We ran DFT-r2SCAN on Y2TaPt4Ga3 (space group P-4m2) and found that its ħω_p is 2.71 eV, its rms Fermi velocity ⟨v_F²⟩^(1/2) is 2.77 ×10⁵ m/s, its resistivity–mean free path product (ρλ) is 21.1 ×10⁻¹⁶ Ω m², its minimum plasma frequency is 1.69 eV, its largest principal plasma frequency is 3.10 eV and its figure of merit ρλ along the optimal transport axis is 16.3 ×10⁻¹⁶ Ω m².
We ran DFT-r2SCAN on ScPd5Au2 (space group Pbam) and found that its ħω_p is 3.90 eV, its rms Fermi velocity ⟨v_F²⟩^(1/2) is 5.94 ×10⁵ m/s, its resistivity–mean free path product (ρλ) is 20.5 ×10⁻¹⁶ Ω m², its minimum plasma frequency is 3.05 eV, its largest principal plasma frequency is 4.54 eV and its figure of merit ρλ along the optimal transport axis is 15.8 ×10⁻¹⁶ Ω m².
We ran DFT-r2SCAN on La4Rh2Ir (space group Fdd2) and found that its ħω_p is 1.95 eV, its rms Fermi velocity ⟨v_F²⟩^(1/2) is 2.58 ×10⁵ m/s, its resistivity–mean free path product (ρλ) is 37.1 ×10⁻¹⁶ Ω m², its minimum plasma frequency is 1.79 eV, its largest principal plasma frequency is 2.19 eV and its figure of merit ρλ along the optimal transport axis is 30.5 ×10⁻¹⁶ Ω m².
We ran DFT-r2SCAN on Y2Ta3Ge4 (space group P2_1/c) and found that its ħω_p is 2.60 eV, its rms Fermi velocity ⟨v_F²⟩^(1/2) is 3.40 ×10⁵ m/s, its resistivity–mean free path product (ρλ) is 25.8 ×10⁻¹⁶ Ω m², its minimum plasma frequency is 2.40 eV, its largest principal plasma frequency is 2.84 eV and its figure of merit ρλ along the optimal transport axis is 21.5 ×10⁻¹⁶ Ω m².
When La3RhPt (space group P2_1/m) is calculated with DFT-r2SCAN, the ħω_p is 2.54 eV, the rms Fermi velocity ⟨v_F²⟩^(1/2) is 3.10 ×10⁵ m/s, the resistivity–mean free path product (ρλ) is 25.0 ×10⁻¹⁶ Ω m², the minimum plasma frequency is 2.04 eV, the largest principal plasma frequency is 2.87 eV and the figure of merit ρλ along the optimal transport axis is 19.1 ×10⁻¹⁶ Ω m².
We ran DFT-r2SCAN on Sc4AgAu2Ga (space group R-3m) and found that its ħω_p is 4.62 eV, its rms Fermi velocity ⟨v_F²⟩^(1/2) is 5.07 ×10⁵ m/s, its resistivity–mean free path product (ρλ) is 12.2 ×10⁻¹⁶ Ω m², its minimum plasma frequency is 4.43 eV, its largest principal plasma frequency is 4.70 eV and its figure of merit ρλ along the optimal transport axis is 11.7 ×10⁻¹⁶ Ω m².
When Mo5Cr (space group Cmmm) is calculated with DFT-r2SCAN, the ħω_p is 6.14 eV, the rms Fermi velocity ⟨v_F²⟩^(1/2) is 6.40 ×10⁵ m/s, the resistivity–mean free path product (ρλ) is 8.98 ×10⁻¹⁶ Ω m², the minimum plasma frequency is 5.52 eV, the largest principal plasma frequency is 6.43 eV and the figure of merit ρλ along the optimal transport axis is 8.07 ×10⁻¹⁶ Ω m².
We ran DFT-r2SCAN on Mg4ZnSn3 (space group P4/mmm) and found that its ħω_p is 8.52 eV, its rms Fermi velocity ⟨v_F²⟩^(1/2) is 13.0 ×10⁵ m/s, its resistivity–mean free path product (ρλ) is 9.37 ×10⁻¹⁶ Ω m², its minimum plasma frequency is 6.40 eV, its largest principal plasma frequency is 9.40 eV and its figure of merit ρλ along the optimal transport axis is 8.03 ×10⁻¹⁶ Ω m².
We ran DFT-r2SCAN on V2WRu (space group Fm-3m) and found that its ħω_p is 3.56 eV, its rms Fermi velocity ⟨v_F²⟩^(1/2) is 4.54 ×10⁵ m/s and its resistivity–mean free path product (ρλ) is 19.6 ×10⁻¹⁶ Ω m².
We ran DFT-r2SCAN on calcium pernitride (space group C2/c) and found that its ħω_p is 2.53 eV, its rms Fermi velocity ⟨v_F²⟩^(1/2) is 4.37 ×10⁵ m/s, its resistivity–mean free path product (ρλ) is 38.0 ×10⁻¹⁶ Ω m², its minimum plasma frequency is 0.58 eV, its largest principal plasma frequency is 3.64 eV and its figure of merit ρλ along the optimal transport axis is 19.2 ×10⁻¹⁶ Ω m².
When Sr3FeRhO7 (space group I4mm) is calculated with r2SCAN+U, the ħω_p is 2.45 eV, the rms Fermi velocity ⟨v_F²⟩^(1/2) is 3.79 ×10⁵ m/s, the resistivity–mean free path product (ρλ) is 32.6 ×10⁻¹⁶ Ω m², the minimum plasma frequency is 0.04 eV, the largest principal plasma frequency is 3.00 eV and the figure of merit ρλ along the optimal transport axis is 21.7 ×10⁻¹⁶ Ω m².
When Y4ScIn3 (space group R-3m) is calculated with DFT-r2SCAN, the ħω_p is 1.39 eV, the rms Fermi velocity ⟨v_F²⟩^(1/2) is 1.65 ×10⁵ m/s, the resistivity–mean free path product (ρλ) is 46.7 ×10⁻¹⁶ Ω m², the minimum plasma frequency is 1.24 eV, the largest principal plasma frequency is 1.45 eV and the figure of merit ρλ along the optimal transport axis is 42.8 ×10⁻¹⁶ Ω m².
When LaSc4Cu5 (space group P4/mmm) is calculated with DFT-r2SCAN, the ħω_p is 4.71 eV, the rms Fermi velocity ⟨v_F²⟩^(1/2) is 5.01 ×10⁵ m/s, the resistivity–mean free path product (ρλ) is 11.4 ×10⁻¹⁶ Ω m², the minimum plasma frequency is 3.07 eV, the largest principal plasma frequency is 5.35 eV and the figure of merit ρλ along the optimal transport axis is 9.06 ×10⁻¹⁶ Ω m².
We ran r2SCAN+rVV10 on BaAl (space group P6_3/mmc) and found that its ħω_p is 1.41 eV, its rms Fermi velocity ⟨v_F²⟩^(1/2) is 3.45 ×10⁵ m/s, its resistivity–mean free path product (ρλ) is 91.1 ×10⁻¹⁶ Ω m², its minimum plasma frequency is 1.40 eV, its largest principal plasma frequency is 1.42 eV and its figure of merit ρλ along the optimal transport axis is 84.6 ×10⁻¹⁶ Ω m².
When ZrGaSi (space group Cmcm) is calculated with DFT-r2SCAN, the ħω_p is 4.78 eV, the rms Fermi velocity ⟨v_F²⟩^(1/2) is 6.16 ×10⁵ m/s, the resistivity–mean free path product (ρλ) is 14.5 ×10⁻¹⁶ Ω m², the minimum plasma frequency is 3.84 eV, the largest principal plasma frequency is 5.21 eV and the figure of merit ρλ along the optimal transport axis is 11.9 ×10⁻¹⁶ Ω m².
We ran DFT-r2SCAN on CaNi2GeAs (space group I4mm) and found that its ħω_p is 4.67 eV, its rms Fermi velocity ⟨v_F²⟩^(1/2) is 4.74 ×10⁵ m/s, its resistivity–mean free path product (ρλ) is 11.5 ×10⁻¹⁶ Ω m², its minimum plasma frequency is 4.47 eV, its largest principal plasma frequency is 5.04 eV and its figure of merit ρλ along the optimal transport axis is 11.3 ×10⁻¹⁶ Ω m².
When Ti6NbCo5 (space group Immm) is calculated with DFT-r2SCAN, the ħω_p is 2.89 eV, the rms Fermi velocity ⟨v_F²⟩^(1/2) is 3.04 ×10⁵ m/s, the resistivity–mean free path product (ρλ) is 19.2 ×10⁻¹⁶ Ω m², the minimum plasma frequency is 2.63 eV, the largest principal plasma frequency is 3.04 eV and the figure of merit ρλ along the optimal transport axis is 17.7 ×10⁻¹⁶ Ω m².
We ran DFT-r2SCAN on MoCrNiIr (space group Pmmm) and found that its ħω_p is 5.30 eV, its rms Fermi velocity ⟨v_F²⟩^(1/2) is 5.36 ×10⁵ m/s, its resistivity–mean free path product (ρλ) is 9.81 ×10⁻¹⁶ Ω m², its minimum plasma frequency is 4.82 eV, its largest principal plasma frequency is 5.67 eV and its figure of merit ρλ along the optimal transport axis is 9.13 ×10⁻¹⁶ Ω m².
When La3Pd2Ga2 (space group Pbcm) is calculated with DFT-r2SCAN, the ħω_p is 1.84 eV, the rms Fermi velocity ⟨v_F²⟩^(1/2) is 2.39 ×10⁵ m/s, the resistivity–mean free path product (ρλ) is 37.3 ×10⁻¹⁶ Ω m², the minimum plasma frequency is 1.59 eV, the largest principal plasma frequency is 1.99 eV and the figure of merit ρλ along the optimal transport axis is 32.5 ×10⁻¹⁶ Ω m².
When Ta5Tc4Os (space group P4/mmm) is calculated with DFT-r2SCAN, the ħω_p is 4.47 eV, the rms Fermi velocity ⟨v_F²⟩^(1/2) is 6.83 ×10⁵ m/s, the resistivity–mean free path product (ρλ) is 17.5 ×10⁻¹⁶ Ω m², the minimum plasma frequency is 3.71 eV, the largest principal plasma frequency is 4.81 eV and the figure of merit ρλ along the optimal transport axis is 15.0 ×10⁻¹⁶ Ω m².
When La3In2Ga4 (space group C2/m) is calculated with DFT-r2SCAN, the ħω_p is 3.08 eV, the rms Fermi velocity ⟨v_F²⟩^(1/2) is 4.58 ×10⁵ m/s, the resistivity–mean free path product (ρλ) is 24.9 ×10⁻¹⁶ Ω m², the minimum plasma frequency is 2.68 eV, the largest principal plasma frequency is 3.37 eV and the figure of merit ρλ along the optimal transport axis is 21.6 ×10⁻¹⁶ Ω m².
We ran DFT-r2SCAN on Zn3Ga2 (space group R-3m) and found that its ħω_p is 10.10 eV, its rms Fermi velocity ⟨v_F²⟩^(1/2) is 15.4 ×10⁵ m/s, its resistivity–mean free path product (ρλ) is 7.77 ×10⁻¹⁶ Ω m², its minimum plasma frequency is 9.46 eV, its largest principal plasma frequency is 10.40 eV and its figure of merit ρλ along the optimal transport axis is 7.31 ×10⁻¹⁶ Ω m².
We ran DFT-r2SCAN on Sc6AsP3S2 (space group C2/m) and found that its ħω_p is 4.27 eV, its rms Fermi velocity ⟨v_F²⟩^(1/2) is 6.88 ×10⁵ m/s, its resistivity–mean free path product (ρλ) is 19.1 ×10⁻¹⁶ Ω m², its minimum plasma frequency is 4.09 eV, its largest principal plasma frequency is 4.37 eV and its figure of merit ρλ along the optimal transport axis is 18.1 ×10⁻¹⁶ Ω m².
When Sr2AgHfS5 (space group Cmc21) is calculated with DFT-r2SCAN, the ħω_p is 1.43 eV, the rms Fermi velocity ⟨v_F²⟩^(1/2) is 2.38 ×10⁵ m/s, the resistivity–mean free path product (ρλ) is 61.6 ×10⁻¹⁶ Ω m², the minimum plasma frequency is 0.31 eV, the largest principal plasma frequency is 2.03 eV and the figure of merit ρλ along the optimal transport axis is 32.3 ×10⁻¹⁶ Ω m².